{"formula": "short-circuited Ru(0001)/Hf0.5Zr0.5O2(111)/Ru(0001) capacitor with a polar Pca2_1 film", "case": "6 cation planes thick, ordered alloy, hcp Ru strained to fit the film, abrupt single-domain model, polarization counted from cubic fluorite, with Si in place of all the outermost cations at its top interface, polarized away from the top interface, planes counted from the interface that the polarization points away from", "xc": "r2SCAN+rVV10", "remark": "not checked against measurements; the film became distorted at an interface", "density of states at the Fermi level in cation plane 1 [per eV per cation]": 0.0062, "density of states at the Fermi level in cation plane 2 [per eV per cation]": 0.00077, "density of states at the Fermi level in cation plane 3 [per eV per cation]": 4.5e-05, "density of states at the Fermi level in cation plane 4 [per eV per cation]": 0.00031, "density of states at the Fermi level in cation plane 5 [per eV per cation]": 0.0060, "density of states at the Fermi level in cation plane 6 [per eV per cation]": 0.12}